Computed values

* dried a-SiO$_2$ with strained, exposed Si sites and 1.4 free OH/nm², reaction PH2(tBu) → PH2* + tBu* (opening one of the surface's Si-O bonds; PH2(tBu) = (tert-butyl)phosphine), 1.45 nm² slab cell, gas phase at 10 Pa: transition-state theory on optB88-vdW//r2SCAN+rVV10 (remark: r2SCAN+rVV10 missed its lab check on sticking probabilities; one patch of a glass that a learned potential made; the slab has a lower form; with estimated vibrations) decadic logarithm of the rate coefficient in s⁻¹ for reaction out of the adsorbed state at 250 °C -5.4
* a-Si$_3$N$_4$ surface bearing 4.3 NH$_2$ groups and 4.3 NH groups per nm², reaction [C2H3O2]* + Ru(EtCp)(dmpd) → dmpd* + [C2H3O2]Ru(EtCp) (Ru(EtCp)(dmpd) = (2,4-dimethylpentadienyl)(ethylcyclopentadienyl)ruthenium) at a full inhibitor layer of acetic acid (bound by AcOH + NH2* → C2H3O2* + NH3; 4.3 per nm²), less one molecule per cell,, 1.16 nm² slab cell, gas phase at 10 Pa: transition-state theory on HSE06-D3(BJ)//r2SCAN+rVV10 (remark: not checked against measurements; from a constrained structure, not a true saddle; its edge-sharing tetrahedra may be unusually reactive; one patch of a glass that a learned potential made; the slab has a lower form; with estimated vibrations) decadic logarithm of the rate coefficient in s⁻¹ for reaction out of the adsorbed state at 250 °C -36.1
* W (110), bare, reaction [C4H12NSi]* + Mo(NMe2)4 → NMe2* + [C4H12NSi]Mo(NMe2)3* (Mo(NMe2)4 = tetrakis(dimethylamido)molybdenum) at a full inhibitor layer of bis(dimethylamino)dimethylsilane (bound by SiMe2(NMe2)2 → SiC4H12N* + C2H6N*; 1.3 per nm²), 1.48 nm² slab cell, gas phase at 10 Pa: transition-state theory on optB88-vdW//r2SCAN+rVV10 (remark: not checked against measurements; from a constrained structure, not a true saddle; with estimated vibrations) decadic logarithm of the rate coefficient in s⁻¹ for reaction out of the adsorbed state at 250 °C -28.1
* amorphous Ta$_2$O$_5$ film surface with an areal OH density of 4.7/nm², reaction BuPO3H2 → O2P(OH)Bu* + H* (by O-H scission; BuPO3H2 = butylphosphonic acid), 1.27 nm² slab cell, gas phase at 10 Pa: transition-state theory on HSE06-D3(BJ)//r2SCAN+rVV10 (remark: r2SCAN+rVV10 missed its lab check on sticking probabilities; one patch of a glass that a learned potential made; the slab has a lower form; with estimated vibrations) decadic logarithm of the rate coefficient in s⁻¹ for reaction out of the adsorbed state at 250 °C 11.0
* amorphous Si$_2$N$_2$O surface model with NH$_2$, OH and NH groups at respective areal densities of 1.7, 3.4 and 3.4 nm⁻², reaction O-H* + MoOCl4 → O-MoCl4(OH)*, 1.18 nm² slab cell, gas phase at 10 Pa: transition-state theory on optB88-vdW//r2SCAN+rVV10 (remark: r2SCAN+rVV10 missed its lab check on sticking probabilities; a higher saddle may lie on the way; its edge-sharing tetrahedra may be unusually reactive; one patch of a glass that a learned potential made; the slab has a lower form; with estimated vibrations) decadic logarithm of the rate coefficient in s⁻¹ for reaction out of the adsorbed state at 250 °C 5.7
* Ru (0001), bare, reaction Hf(OtBu)4 → Hf(OtBu)3* + OtBu* (Hf(OtBu)4 = tetrakis(tert-butoxo)hafnium) at a full inhibitor layer of acetylacetone (enol) (bound by Hacac → C5H7O2* + ½ H2; 2.5 per nm²), less one molecule per cell,, 1.57 nm² slab cell, gas phase at 10 Pa: transition-state theory on optB88-vdW//r2SCAN+rVV10 (remark: not checked against measurements; from a constrained structure, not a true saddle; with estimated vibrations) decadic logarithm of the rate coefficient in s⁻¹ for reaction out of the adsorbed state at 250 °C -1.0
* amorphous HfO$_2$ film surface with an areal OH density of 6.7/nm², reaction O-H* + HfCpCl3 → O-HfCl3* + CpH (HfCpCl3 = trichloro(cyclopentadienyl)hafnium) at a full inhibitor layer of (dimethylamino)trimethylsilane (bound by SiMe3(NMe2) + H* → SiC3H9* + C2H7N; 2.5 per nm²), 1.19 nm² slab cell, gas phase at 10 Pa: transition-state theory on HSE06-D3(BJ)//r2SCAN+rVV10 (remark: not checked against measurements; one patch of a glass that a learned potential made; with estimated vibrations) decadic logarithm of the rate coefficient in s⁻¹ for reaction out of the adsorbed state at 250 °C -4.4
* native copper oxide modeled as Cu$_2$O(100) with 5.6 bridging OH nm⁻², reaction RuO4 → RuO3* + O*, 1.43 nm² slab cell, gas phase at 10 Pa: transition-state theory on HSE06-D3(BJ)//r2SCAN+rVV10 (remark: r2SCAN+rVV10 missed its lab check on sticking probabilities; a lower path may exist; a spin crossing wasn't calculated; a structure isn't fully relaxed; an electron probably moves on adsorption; its electronic state is in doubt; with estimated vibrations) decadic logarithm of the rate coefficient in s⁻¹ for reaction out of the adsorbed state at 250 °C 5.0
* Si0.5Ge0.5(100), with OH on each dimer's Si and H on its Ge, on alternate sides of the row, reaction Ge-H* + BuSH → Ge-SBu* + H2 (BuSH = butanethiol), 1.22 nm² slab cell, gas phase at 10 Pa: transition-state theory on rev-vdW-DF2//r2SCAN+rVV10 (remark: this method missed its lab check on sticking probabilities; one random arrangement of the alloy; with estimated vibrations) decadic logarithm of the rate coefficient in s⁻¹ for reaction out of the adsorbed state at 250 °C -1.7
* Cu (111), bare, reaction Ru(EtCp)2 → Ru(EtCp)* + EtCp* (Ru(EtCp)2 = bis(ethylcyclopentadienyl)ruthenium) at a full inhibitor layer of aniline (bound by aniline → C6H6N* + ½ H2; 5.4 per nm²), 1.48 nm² slab cell, gas phase at 10 Pa: transition-state theory on optB88-vdW//r2SCAN+rVV10 (remark: not checked against measurements; a surface atom is drawn up, over an unknown barrier; from a constrained structure, not a true saddle; with estimated vibrations) decadic logarithm of the rate coefficient in s⁻¹ for reaction out of the adsorbed state at 250 °C -17.4
* hydroxylated monoclinic ZrO$_2$($\bar{1}$11) with 4.5 bridging OH nm⁻², reaction [C4H9S]* + Ru(EtCp)2 → EtCp* + [C4H9S]Ru(EtCp)* (Ru(EtCp)2 = bis(ethylcyclopentadienyl)ruthenium) at a full inhibitor layer of butanethiol (bound by BuSH + OH* → C4H9S* + H2O; 3.0 per nm²), less one molecule per cell,, 1.33 nm² slab cell, gas phase at 10 Pa: transition-state theory on ωB97M-V//r2SCAN+rVV10 (remark: not checked against measurements; from a constrained structure, not a true saddle; with estimated vibrations) decadic logarithm of the rate coefficient in s⁻¹ for reaction out of the adsorbed state at 250 °C -9.9
* amorphous Al$_2$O$_3$ film surface with an areal OH density of 7.2/nm², reaction AlMe3 → AlMe2* + Me* (AlMe3 = trimethylaluminium) at a full inhibitor layer of aniline (bound by aniline + OH* → C6H6N* + H2O; 4.5 per nm²), less one molecule per cell,, 1.11 nm² slab cell, gas phase at 10 Pa: transition-state theory on ωB97M-V//r2SCAN+rVV10 (remark: not checked against measurements; one patch of a glass that a learned potential made; the slab has a lower form; with estimated vibrations) decadic logarithm of the rate coefficient in s⁻¹ for reaction out of the adsorbed state at 250 °C 4.6
* amorphous TiO$_2$ film surface with an areal OH density of 4.1/nm², reaction [C5H5N]H* + HfCl4 → [C5H5N]HfCl3* + HCl at a full inhibitor layer of pyridine (bound by pyridine + H* → C5H6N*; 1.4 per nm²), less one molecule per cell,, 1.46 nm² slab cell, gas phase at 10 Pa: transition-state theory on ωB97M-V//r2SCAN+rVV10 (remark: not checked against measurements; one patch of a glass that a learned potential made; with estimated vibrations) decadic logarithm of the rate coefficient in s⁻¹ for reaction out of the adsorbed state at 250 °C -15.9
* TiN(100) (clean surface), reaction [C5H7O2]* + Ru(tmm)(CO)3 → [C5H7O2]Ru(tmm)(CO)2* + CO (Ru(tmm)(CO)3 = tricarbonyl(trimethylenemethane)ruthenium) at a full inhibitor layer of acetylacetone (enol) (bound by Hacac → C5H7O2* + ½ H2; 3.4 per nm²), 1.78 nm² slab cell, gas phase at 10 Pa: transition-state theory on rev-vdW-DF2//r2SCAN+rVV10 (remark: not checked against measurements; from a constrained structure, not a true saddle; its electronic state is in doubt; with estimated vibrations) decadic logarithm of the rate coefficient in s⁻¹ for reaction out of the adsorbed state at 250 °C -39.7
* H-passivated Si(100)-2×1 with each dimer atom bonded to one H, reaction Si-H* + MoO2Br2 → Si-Br* + MoHO2Br, 1.18 nm² slab cell, gas phase at 10 Pa: transition-state theory on HSE06-D3(BJ)//r2SCAN+rVV10 (remark: r2SCAN+rVV10 missed its lab check on sticking probabilities; with estimated vibrations) decadic logarithm of the rate coefficient in s⁻¹ for reaction out of the adsorbed state at 250 °C 2.8